First-principles data

additional rhenium atom in the amorphous Zr$_{41}$Si$_{11}$N$_{48}$ matrix, relaxed from the largest voids, mean over sites by RPBE on r2SCAN geometries (remark: the same calculation in r2SCAN missed its lab check; a learned potential made the glass; some hops don't start from their lowest state; single hops understate the barrier to diffusion) -> activation energy of the lowest-barrier elementary jump 1.26 eV, E$_{sol}$ at the TS of the minimum-barrier hop (vs. bulk Re) 3.07 eV
gas-phase ligand exchange SiH(CH3)3 + Si(CH3)3(N(CH3)2) → SiH(CH3)2(N(CH3)2) + Si(CH3)4 by PBE0-D3(BJ)//ωB97X-D3(BJ) (remark: not checked against measurements) -> ΔH of reaction at 298 K 0.5 kJ/mol
SiF$_{4}$ + SiF$_{2}$ → SiF$_{3}$SiF$_{3}$ (insertion, gas phase) by ωB97M-V//ωB97X-D3(BJ) -> ΔH of reaction at 298 K -98.1 kJ/mol, Gibbs free energy of reaction at 100 °C and 1 bar -39.1 kJ/mol, Gibbs free energy of reaction at 200 °C and 1 bar -22.7 kJ/mol, Gibbs free energy of reaction at 300 °C and 1 bar -6.4 kJ/mol, Gibbs free energy of reaction at 400 °C and 1 bar 9.8 kJ/mol
β-Si$_{3}$N$_{4}$(0001) (NH$_{2}$: 6.0/nm², NH: 6.0/nm²), reaction N-H* + AlBr3 → N-AlBr2* + HBr (first ligand exchange), 1.50 nm² cell by transition-state theory on r2SCAN+rVV10 (remark: this method missed its lab check on barriers; a higher saddle may lie on the way; the products lie above the transition state; the saddle may be that of another motion) -> log10(k$_{f}$/s⁻¹) at 100 °C starting from the adsorbed pre-reaction complex -4.7, log10(k$_{f}$/s⁻¹) at 200 °C starting from the adsorbed pre-reaction complex -0.8, log10(k$_{f}$/s⁻¹) at 300 °C starting from the adsorbed pre-reaction complex 1.7, log10(k$_{f}$/s⁻¹) at 400 °C starting from the adsorbed pre-reaction complex 3.5
GaAs [F-43m, No. 216], in shear on (111) along [1-10], other stresses relaxed by RPBE -> Cauchy shear stress at 35% shear strain 5.83 GPa
the gas-phase oxygen transfer NiCl2 + N2O → NiOCl2 + N2 by ωB97X-D3(BJ) -> reaction entropy change ΔS at 298 K and a pressure of 1 bar 27.7 J/(mol K), change in zero-point energy on reaction -10.5 kJ/mol
H interstitial near the interfaces of a HfO$_{2}$/SiO$_{2}$/Si(001) gate stack, 2.8 Å into the amorphous SiO2 from interface 3, the second interface of SiO2 with HfO2, bonded to 1 O at charge +1, bonded to 1 Si at charge -1, Fermi level at the VBM of Si, against H2 molecules by HISS (remark: one site in one model; includes a wider rearrangement of the stack; its rebonding leaves an atom further out short of a bond; not checked against measurements) -> defect formation energy in charge state -1 1.56 eV
amorphous In-Ga-O with In:Ga = 1:5, O atom (bonded to 4 Ga; 3.25 Å from the defect) at an O vacancy holding two H (charge +2; as one H on metal and a hydroxyl; the missing O was bonded to 1 In and 2 Ga; nearest metals Ga at 1.8 Å, Ga at 1.9 Å, In at 2.3 Å, Ga at 3.1 Å and Ga at 3.3 Å) by DFT-r2SCAN (remark: such values missed their lab check; a learned potential made the glass) -> nuclear quadrupole coupling constant C_Q of ¹⁷O -3.07 MHz, electric field gradient asymmetry parameter 0.34
Cu [Fm-3m, No. 225], Mn-F complex formed by replacing two Cu atoms with one Mn and one F, 108-site supercell by PBEsol on rescaled r2SCAN geometries (remark: the same calculation in r2SCAN missed its lab check on indium's pairs in Cu and Ag) -> E$_{b}$ of the most stable configuration found (E$_{b}$ > 0 for attraction) 0.240 eV
AlAs, Cr$_\text{Al}$ center, in its lowest form at each charge by DFT-HSE06 (remark: not checked against measurements) -> CTL (0/-1) referenced to the valence band edge, cell volume changed hydrostatically by -1.5% 1.012 eV, CTL (0/-1) referenced to the valence band edge, cell volume changed hydrostatically by +1.5% 0.962 eV, defect level (0/-1) above E$_{v}$ with -2% biaxial strain in the (001) plane, in the energetically preferred orientation 0.996 eV, defect level (0/-1) above E$_{v}$ with +2% biaxial strain in the (001) plane, in the energetically preferred orientation 0.787 eV, defect level E(0/-1) − E$_{v}$ in the most stable orientation, uniaxially stressed along [110] to -1% strain 0.932 eV, defect level E(0/-1) − E$_{v}$ in the most stable orientation, uniaxially stressed along [110] to +1% strain 0.970 eV
a 4-atom Sn cluster on bare RuAl(110), unreacted with the surface by RPBE (remark: the same calculation in r2SCAN+rVV10 missed its lab check) -> energy of the heaped or upright form relative to the flat-lying form 1.14 eV
(-111) facet of monoclinic HfO$_{2}$ hydroxylated to 2.3 terminal and 2.3 bridging OH sites per nm², gain peak (mostly the C-H stretch of CH3 bonded to C) in the infrared difference spectrum (after less before, reacting groups only, field normal to the surface, 20 cm-1 line width) of the step O-H* + GaEt3 → O-GaEt2* + C2H6, 1.3 nm² cell by r2SCAN+rVV10 (remark: such values missed their lab check in r2SCAN+rVV10; the product may have lower forms) -> ν̃_harm 3040 cm-1
amorphous multicomponent oxide with In, Ga and Zn cations in a mole ratio of 1:2:1, Ga atom (bonded to 5 O; 3.07 Å from the defect) at interstitial H (charge +1; as a hydroxyl; nearest metals Zn at 2.2 Å, Zn at 2.6 Å, Ga at 2.7 Å, Ga at 2.8 Å and In at 2.9 Å) by DFT-r2SCAN (remark: such values missed their lab check; a learned potential made the glass) -> ⁷¹Ga quadrupolar coupling constant C_Q 17.8 MHz, electric field gradient asymmetry parameter 0.33
amorphous multicomponent oxide with In, Ga and Zn cations in a mole ratio of 1:1:2, O atom (bonded to 1 In, 1 Ga and 1 Zn; 3.41 Å from the defect) at interstitial H (charge -1; as H on metal; nearest metals Zn at 1.6 Å, Ga at 1.7 Å, Ga at 3.5 Å, In at 3.5 Å and In at 3.6 Å) by HSE06 on r2SCAN geometries (remark: such values missed their lab check; a learned potential made the glass; usually not the lowest form at this charge) -> nuclear quadrupole coupling constant C_Q of ¹⁷O 5.13 MHz
galena (PbS) [Fm-3m], interstitial Cu by r2SCAN+rVV10 -> net atomic charge of Cu from Bader analysis, defect charge state +1 0.43 e
m-ZrO$_{2}$, Y$_\text{Zr}$-C$_\text{O}$ associate, charge +2, spin 1/2, on the O site with 3 Zr at a mean 2.09 Å, about C1 symmetry, nucleus: O with 1 C at 1.40 Å and 3 Zr at 2.24 to 2.57 Å, 1.4 Å from the atom with the most spin by DFT-HSE06 -> principal component of A(¹⁷O) with the smallest absolute value 3.27 MHz, principal component of A(¹⁷O) with the second-largest magnitude 6.31 MHz, ¹⁷O A-tensor eigenvalue of largest magnitude -36.2 MHz, core-polarization contribution to the ¹⁷O isotropic hyperfine coupling constant 9.78 MHz
amorphous In-Ga-O with In:Ga = 1:1, O atom (bonded to 1 In and 2 Ga; 2.66 Å from the defect) at an O vacancy (charge 0; the missing O was bonded to 2 In and 2 Ga; nearest metals Ga at 1.3 Å, In at 1.9 Å, In at 2.2 Å, Ga at 2.6 Å and Ga at 3.6 Å) by DFT-r2SCAN (remark: not checked against measurements; a learned potential made the glass; with the core hole its sign may differ) -> O 1s XPS binding energy shift (initial-state approximation) referenced to the mean of all O sites in the defect-free film -0.15 eV, initial-state O 1s core-level shift (CLS) from the same atom's binding energy in the pristine structure -0.27 eV
one additional C atom incorporated in an amorphous Ti$_{47}$N$_{33}$O$_{20}$ matrix, in one cell, at the highest saddle of the easiest endless path, with nearby atoms N 1.38, Ti 1.97, Ti 1.98, Ti 2.02 Å away, without zero-point energy by PBEsol on rescaled r2SCAN geometries (remark: not checked against measurements; a most stable site has a host atom moved to another place, and a lower one may have been missed; an unconverged hop may be higher; for H in metallic glasses such barriers are mostly above the measured ones; a learned potential made the glass) -> energy barrier to diffusion E$_{diff}$ 4.24 eV
amorphous InGaZnO4 of low density (5.24 g/cm³), O atom (neighbours Zn at 1.90 Å (which has 4 O), In at 2.03 Å (5 O), In at 2.12 Å (3 O); 3.9 Å from the defect) at an O vacancy holding one H (charge 0; as H on metal; the missing O was bonded to 2 Ga and 1 Zn; nearest metals Ga at 1.8 Å, Ga at 1.8 Å, In at 3.0 Å, Zn at 3.1 Å and Zn at 4.0 Å) by HSE06 on r2SCAN geometries (remark: not checked against measurements; a learned potential made the glass; this form is never the stable one in HSE06) -> ¹⁷O Fermi contact term -60.5 MHz, smallest-magnitude ¹⁷O A-tensor principal component -48.9 MHz, ¹⁷O hyperfine coupling A$_{yy}$ (intermediate-magnitude principal value) -49.6 MHz, ¹⁷O hyperfine tensor eigenvalue of greatest magnitude -83.1 MHz
polar orthorhombic (Pca21) HfO2 with La on 6.25% of the cation sites and compensating vacancies on 1.56% of the O sites, clamped to the polar phase's (001) plane at -3% biaxial strain, in its own lowest orientation, one quasi-random Hf30La2O63 cell by DFT-r2SCAN (remark: not checked against measurements) -> total energy difference with respect to the Pca2_1 ferroelectric film -56.8 meV per formula unit
Mo3Si [Pm-3n], Ir migration by the vacancy mechanism, on Mo's site, paired with a vacancy of Mo by optB86b-vdW on r2SCAN geometries (remark: the same calculation in r2SCAN missed its lab check; an upper bound) -> activation energy of diffusion at a fixed vacancy concentration 1.99 eV
amorphous multicomponent oxide with In, Ga and Zn cations in a mole ratio of 1:3:2, Zn atom (bonded to 4 O at 1.99 to 2.14 Å), defect-free, quenched sample 8 by r2SCAN with semicore states (remark: such values missed their lab check; a learned potential made the glass) -> electric quadrupole interaction constant C_Q(⁶⁷Zn) 15.7 MHz
Pd2Si [P-62m], Fe2P-type structure, in tension along [10-10], other stresses relaxed by DFT-r2SCAN -> transverse strain perpendicular to the loading direction and to [-12-10] at 1% tensile strain -0.5 %, transverse strain perpendicular to the loading direction and to [-12-10] at 2.5% tensile strain -1.4 %
amorphous Si2N2O, reaction Si-O + CH3OH → Si-OCH3 + H-O of one molecule with one Si-O bond, at one 1.64 Å bond picked as typical, with the attacked Si bonded to 1 O and 3 N, and the leaving O to 2 Si at an angle of 114° to the bond, with the molecule beside it, before it reacts by r2SCAN+rVV10 (remark: a learned potential made the glass; other bonds change too) -> d(Si–O) between the attacked and leaving atoms 1.62 Å, Si–O distance (attacked atom to the molecule's O) 3.08 Å, internuclear distance r from the transferred H to the O of the attacking molecule 1.00 Å, O···H distance (leaving atom to transferred atom) 2.96 Å